DFT results

HSE06@PBE run on CdSb-type ZnSb(001) slab, film thickness 12.1 Å finished: electron affinity = 4.10 eV
DFT (PBE) run on 2H-WTe2 (P63/mmc, hexagonal), 2D slab, layer count 1 finished: electron affinity = 3.54 eV
DFT-LDA run on chalcopyrite CuGaSe2(110) slab (I-42d, tetragonal), film thickness 6.0 Å finished: electron affinity = 4.84 eV [experiment: CuGaSe2 (I-42d): electron affinity = 4 eV]
rev-vdW-DF2 run on CdI2-type MgCl2, 2D slab, layer count 1 finished: electron affinity = 2.42 eV
DFT (PBEsol) run on wurtzite AlP(10-10) slab, film thickness 10.0 Å finished: electron affinity = 3.93 eV
r2SCAN meta-GGA run on w-BN(11-20) slab (P63mc, hexagonal), film thickness 7.6 Å finished: electron affinity = 2.32 eV [experiment: BN (cubic, F-43m): electron affinity = -0.3 eV]
PBE+D4 run on Bi2Sb2S3Te3, sheet finished: electron affinity = 4.65 eV
rev-vdW-DF2 run on orthorhombic Mo2SeTe3 (Pmn21, orthorhombic), 2D slab, layer count 1 (remark: doubtful) finished: electron affinity = 3.85 eV
DFT (PBE) run on rhombohedral LiNbS3(11-20) slab (R3c, rhombohedral), film thickness 6.3 Å finished: electron affinity = 4.96 eV
r2SCAN meta-GGA run on monoclinic Ga2O3(001) slab, film thickness 22.6 Å finished: electron affinity = 5.32 eV [experiment: Ga2O3 (C2/m): electron affinity = 4 eV (approximate)]
r2SCAN meta-GGA run on HfSSe (P3m1), sheet, 1 layer (remark: doubtful) finished: electron affinity = 4.94 eV
HSEsol run on orthorhombic AlB2N3(100) slab (Imm2, orthorhombic), film thickness 6.8 Å finished: electron affinity = 2.96 eV
rev-vdW-DF2 run on GeSb2Se4, 2D slab (remark: doubtful) finished: electron affinity = 4.96 eV
PBE0@PBE run on In3AlGa2S3Se3, 2D slab (remark: doubtful) finished: electron affinity = 3.20 eV
r2SCAN meta-GGA run on SnGeBiSb3Se8, sheet (remark: doubtful) finished: electron affinity = 5.49 eV
HSE06@PBE run on rhombohedral PbSnSeTe(11-20) slab (R3m, rhombohedral), film thickness 8.7 Å finished: electron affinity = 3.63 eV
DFT (PBE) run on monoclinic Nb2Se3(010) slab (P21/m, monoclinic), film thickness 5.2 Å finished: electron affinity = 4.41 eV
DFT (PBE) run on In3P2Sb (I-4m2), (100) surface, 6.6 Å film finished: electron affinity = 4.44 eV
revPBE run on monoclinic TiS3 (P21/m, monoclinic), 2D slab, layer count 1 finished: electron affinity = 5.04 eV
PBE+D4 run on MgCdTe2 (P3m1), (11-20) surface, 6.9 Å film finished: electron affinity = 3.36 eV
r2SCAN meta-GGA run on zinc-blende AlAs (F-43m), (110) surface, 18.2 Å film finished: electron affinity = 4.32 eV [experiment: AlAs (zincblende, F-43m): electron affinity = 3.51 eV (298 K)]
PBE+D3(BJ) run on monoclinic SnGeSe4 (C2/m, monoclinic), 2D slab, layer count 2 finished: electron affinity = 5.57 eV
DFT-LDA run on tetragonal HfTiO4(100) slab (I-4m2, tetragonal), film thickness 7.8 Å finished: electron affinity = 4.31 eV
PBE+D3(BJ) run on monoclinic InSb3Te6 (Cm, monoclinic), 2D slab, layer count 2 (remark: doubtful) finished: electron affinity = 4.52 eV
DFT (PBE) run on ZnGeO3 ilmenite(11-20) slab, film thickness 5.0 Å finished: electron affinity = 5.14 eV
DFT-LDA run on monoclinic SnGe3Se2Te2(010) slab (Cm, monoclinic), film thickness 4.1 Å finished: electron affinity = 4.12 eV
PBE+D3(BJ) run on monoclinic WMoS4 (C2/m, monoclinic), 2D slab, layer count 1 finished: electron affinity = 4.01 eV
DFT-LDA run on zincblende CdSe(110) slab (F-43m, cubic), film thickness 17.2 Å finished: electron affinity = 5.01 eV [experiment: CdSe (P63mc): electron affinity = 4.95 eV (approximate value)]
DFT (PBEsol) run on BiSbSeTe2, 2D slab finished: electron affinity = 4.48 eV
LAK run on tetragonal Li3Cl2I(110) slab (I4/mmm, tetragonal), film thickness 13.7 Å finished: electron affinity = 1.06 eV
HSE06@PBE run on W2MoS6 (Cm), sheet, 1 layer finished: electron affinity = 3.70 eV
PBE0@PBE run on 1T-SnS2, 2D slab, layer count 4 finished: electron affinity = 4.67 eV [experiment: SnS2 (P-3m1): electron affinity = 4.16 eV (single crystal, 300 K, slight surface contamination, possible band bending, XPS and IPES)]